| Crystal | Symmetry | Case | Method | Remark | Result |
|---|---|---|---|---|---|
| Cd5ZnO6 | C2/m | interstitial O | r2SCAN | - | interstitial oxygen binding energy -1.28 eV; ΔV_rel(O_i) 14.5 Å³; change in total cell magnetisation on addition of one oxygen atom 0.00 Bohr magnetons |
| SnTe5Y5 | C2/m, #12 | interstitial O | r2SCAN+rVV10 | - | interstitial oxygen binding energy 3.75 eV; ΔV_rel(O_i) 6.8 Å³; change in total cell magnetisation on addition of one oxygen atom 0.00 Bohr magnetons |
| HfN5Zr4 | I4/m, #87 | interstitial O | r2SCAN | sensitive to the k-mesh | interstitial oxygen binding energy 0.99 eV |
| Pd3Sn4 | C2/m, #12 | interstitial O | r2SCAN | - | interstitial oxygen binding energy 1.51 eV; ΔV_rel(O_i) 9.3 Å³; change in total cell magnetisation on addition of one oxygen atom 0.00 Bohr magnetons |
| In2AsP | P-4m2 | interstitial O | r2SCAN+rVV10 | - | interstitial oxygen binding energy 1.51 eV; ΔV_rel(O_i) 13.5 Å³; change in total cell magnetisation on addition of one oxygen atom 0.00 Bohr magnetons |
| Hf5N2Zr2 | C2/m, #12 | interstitial O | r2SCAN | - | interstitial oxygen binding energy 5.59 eV; ΔV_rel(O_i) 0.5 Å³; change in total cell magnetisation on addition of one oxygen atom 0.00 Bohr magnetons |
| ScO | Pmmn | interstitial O | r2SCAN | - | interstitial oxygen binding energy 6.16 eV; ΔV_rel(O_i) 8.4 Å³; change in total cell magnetisation on addition of one oxygen atom 0.53 Bohr magnetons |
| NiTiY | P4/nmm, #129 | interstitial O | r2SCAN | - | interstitial oxygen binding energy 4.93 eV; ΔV_rel(O_i) 3.2 Å³; change in total cell magnetisation on addition of one oxygen atom 0.00 Bohr magnetons |